DFT results

| Compound | Case | Functional | Remark | Result |
|---|---|---|---|---|
| Ir cluster (n = 2) deposited on α-cristobalite SiO₂(101) with 4.9 Q³ (single) silanols per nm² | most stable configuration found, no reaction with the surface | PBEsol | the same calculation in r2SCAN+rVV10 missed its lab check; rests on an intact structure that is metastable against reacting with the surface; a cluster changed between flat and heaped in this method; the flat form isn't level | energy per metal atom referenced to the bulk phase of the metal 4.98 eV; per-atom atomization energy of the supported cluster, to free atoms and the bare surface 3.39 eV |
| a 4-atom Pd cluster on Si(111), with one CH3 on each top Si atom | lowest form found, unreacted with the surface | PBEsol | the same calculation in r2SCAN+rVV10 missed its lab check; a much lower form may have been missed; rests on an intact structure that is metastable against reacting with the surface; a cluster reacted with the surface in this method; the flat form isn't level | energy per metal atom referenced to the bulk phase of the metal 2.20 eV; per-atom atomization energy of the supported cluster, to free atoms and the bare surface 2.25 eV; energy to split into supported clusters of 2 and 2 atoms 0.51 eV |
| a 5-atom Pt cluster on a free monolayer of MoS2, with one top S in 16 missing | lowest form found, unreacted with the surface | r2SCAN+rVV10 | this method missed its lab check | energy per metal atom referenced to the bulk phase of the metal 1.44 eV; per-atom atomization energy of the supported cluster, to free atoms and the bare surface 4.67 eV |
| cluster of 2 Rh atoms on the bare monoclinic HfO₂(1̄11) surface | most stable configuration found, no reaction with the surface | PBEsol | the same calculation in r2SCAN+rVV10 missed its lab check | energy per metal atom referenced to the bulk phase of the metal 2.60 eV; per-atom atomization energy of the supported cluster, to free atoms and the bare surface 4.08 eV |
| 6-atom Pt cluster on TiN(111) capped by 1 ML NH occupying the N sites of the following layer | most stable configuration found, no reaction with the surface | RPBE | the same calculation in r2SCAN+rVV10 missed its lab check; a lower flat form between the capping groups may have been missed; a larger cell may hold a lower, longer shape; an idealized termination | energy per metal atom referenced to the bulk phase of the metal 1.71 eV; per-atom atomization energy of the supported cluster, to free atoms and the bare surface 3.12 eV |